Computed values

LuFe3 in R-3m, (10-11) surface by r²SCAN → surface energy 1.95 J/m²
WO₃ in P4̄2₁c, No. 114, (0 0 1) surface plane by r²SCAN+rVV10 → surface energy 2.10 J/m²
Ru3Ge7 in Im-3m, (111) surface by r²SCAN → surface energy 1.14 J/m²
CaMgAg2Bi2 in P21/m, (101) surface by r²SCAN+rVV10 → surface energy 0.71 J/m²
Ca₃TbAlTi₃O₁₂ in Pc, No. 7, (3 1 1̄) surface plane by r²SCAN → surface energy 1.39 J/m²
Cs₂IF in R3̄m, No. 166, (112̄3) surface plane by r²SCAN → surface energy 0.09 J/m²
BaSb2Te4 in I-42d, (110) surface by r²SCAN (remark: perhaps lowered by a distortion) → surface energy 0.23 J/m²
ThPt₃ in Pm3̄m, No. 221, (2 1 1) surface plane by r²SCAN → surface energy 1.53 J/m²
ordered Zr₀.₅Ti₀.₅Mn₂ in F4̄3m, No. 216, (2 1 1) surface plane by PBEsol → surface energy 3.04 J/m²
half-Heusler CoMnTe, (1 1 1) surface plane by r²SCAN → surface energy 1.07 J/m²
hexagonal BaCl₂, (101̄0) surface plane by r²SCAN+rVV10 → surface energy 0.43 J/m²
Sr₂Ag₂BiAs in Pmmn, No. 59, (1 2 1) surface plane by r²SCAN+rVV10 → surface energy 0.78 J/m²
Na₄Li₅Cu₅SiTe₉ in C222₁, No. 20, (9 1 0) surface plane by r²SCAN → surface energy 0.34 J/m²
Ca₂MnAl₃ in P6₃/mmc, No. 194, (101̄1) surface plane by r²SCAN → surface energy 1.06 J/m²
Hf₂Si in Fddd, No. 70, (0 1 3) surface plane by r²SCAN → surface energy 2.20 J/m²
BiSbS₃ in R3m, No. 160, (0001) surface plane by r²SCAN+rVV10 → surface energy 0.15 J/m²